First-principles data

According to PBEsol, SnGe (space group R-3m, no. 166) has a volume of 28.6 Å³ per atom.